First-principles data

reaction Ru(C2H5)Cp(CO)2* → Ru(C2H5)(CO)2* + (Cp)* on Ru(0001) precovered with 7.5 NH per nm², cell cross-section 1.59 nm^2 | harmonic transition-state theory on optB88-vdW//rev-vdW-DF2 (remark: the same calculation in rev-vdW-DF2 missed its lab check on clean surfaces' barriers; may be too fast, as any rise to the separated fragments isn't counted) | log10 of the forward rate constant in s⁻¹ (200 °C): -1.6 | log10 of the forward rate constant in s⁻¹ (300 °C): 1.3 | log10 of the forward rate constant in s⁻¹ (400 °C): 3.4 | log10 of the reaction probability per collision from the gas (300 °C, if the layer doesn't block it): -2.7
Br-transfer step from adsorbed MoO2Br2 to the Mo(110) surface, MoO2Br2* → MoO2Br* + Br* | harmonic transition-state theory on optB88-vdW//rev-vdW-DF2 (remark: the same calculation in rev-vdW-DF2 missed its lab check on barriers; it probably has a faster way to split) | log10 of the forward rate constant in s⁻¹ (200 °C): 9.7 | log10 of the forward rate constant in s⁻¹ (300 °C): 10.2 | log10 of the forward rate constant in s⁻¹ (400 °C): 10.5 | log10 of the backward rate constant in s⁻¹ (300 °C, per site at unit coverages): 8.0 | log10 of the reaction probability per collision from the gas (300 °C): 0.0